Within r²SCAN, As substituting for N in Ti2CN (I41/amd) (1 in 8) is found to have a lattice constant a of 4.343 Å, a lattice constant c of 8.742 Å, an average nearest-neighbor distance at the 6-coordinate dopant site of 2.344 Å and a relative change in volume per atom of 4.844 %. Within GGA-PBEsol, the (001) face of HfGeO$_{4}$ (hafnium germanate) (I4$_{1}$/a) (5.2 Å thick layer) is found to have an ionization potential of 7.43 eV. Within RPBE, a (100) film of W$_{2}$MoSi$_{6}$ (tungsten molybdenum silicide) (~12 Å thick ({112} of the parent tetragonal lattice)) is found to have an E$_{vac}$ − E$_{F}$ of 4.64 eV. The neutral Nb vacancy ($\mathrm{V_{Nb}}$) in TaNbC (tantalum niobium carbide) (P3m1) (27-atom simulation cell) was studied in GGA-PBEsol, where its electronic density of states near the Fermi level (within about 0.4 eV) equals 0.491 states/eV per atom.